Computed values

We ran hybrid DFT (HSE06) on the neutral O vacancy (site 2 of 4) in Zn$_{6}$CdO$_{7}$ (#44) (28-atom cell) and found that its calculated maximum gap around the Fermi energy is 1.347 eV and its calculated E$_{gap}$ (HOMO-LUMO) is 1.347 eV. We ran hybrid DFT (HSE06) on a substitutional Li impurity at the Pb site (site 3 of 4) in ordered PbS$_{0.75}$Se$_{0.125}$Te$_{0.125}$ (#10) (1 in 16) (remark: doubtful: it includes the strain energy of another functional's geometry) and found that its energy of substitution is -0.29 eV. When Mg2TeS (Cm) is calculated with DFT (PBEsol), the arithmetic mean of the Voigt and Reuss shear moduli is 12.96 GPa, the VRH Young's modulus is 35.26 GPa, the formation energy referenced to the P63mc phases of MgTe and MgS is 48.30 meV per atom, the ν$_{H}$ is 0.360, the polycrystalline longitudinal sound velocity is 4.332 km/s and the aggregate shear-wave velocity V$_{S}$ is 2.026 km/s. We ran r2SCAN+SOC on a substitutional vanadium impurity at the Hf site (site 2 of 2) in NbHf$_{5}$N$_{6}$ (#155) (1 in 20) (remark: doubtful: it includes the strain energy of another functional's geometry) and found that its energy of substitution is 2.06 eV. We ran SG4 on a substitutional Ba impurity at the Sr site (next to 4 Ag and 3 Ga) in GaAgSr$_{2}$ (#11) (1 in 16) (remark: doubtful: it includes the strain energy of another functional's geometry) and found that its energy of substitution is 0.06 eV. We ran DFT (r2SCAN) on a substitutional Sc impurity at the Ta site in a sheet of MoTaS$_{2}$Te$_{2}$ (1 in 6) and found that its density of states within about 0.4 eV of the Fermi energy is 0.502 states/eV per atom. When a substitutional O impurity at the N site in AlIn$_{5}$NP$_{5}$ (#1) (1 in 4) is calculated with PBEsol+D3, the calculated E$_{gap}$ (HOMO-LUMO) is 0.000 eV. We ran SG4 on the neutral B interstitial in Rh$_{3}$Ca$_{2}$As (#166) (24-atom cell) and found that its density of states within about 0.4 eV of the Fermi energy is 0.519 states/eV per atom. We ran hybrid DFT (HSE06) on the neutral P vacancy (site 3 of 8) in ordered Ga$_{0.625}$Al$_{0.375}$P (#6) (32-atom cell) and found that its calculated maximum gap around the Fermi energy is 0.550 eV. We ran hybrid DFT (HSE06) on the neutral Zr vacancy (site 2 of 4) in Zr$_{4}$Hf$_{3}$CN$_{6}$ (#1) (28-atom cell, from the pure elements) (remark: doubtful: it includes the strain energy of another functional's geometry) and found that its defect formation enthalpy ΔH$_{f}$ is 4.01 eV. When the neutral O interstitial in PtIr$_{7}$ (#225) (32-atom cell, Pt-rich) is calculated with DFT (r2SCAN), the defect formation enthalpy ΔH$_{f}$ is 2.59 eV. We ran TPSSh on a substitutional Bi impurity at the Sb site (site 3 of 5) in Ga$_{4}$In$_{2}$AsSb$_{5}$ (#156) (1 in 15) and found that its calculated maximum gap around the Fermi energy is 0.266 eV and its calculated E$_{gap}$ (HOMO-LUMO) is 0.266 eV.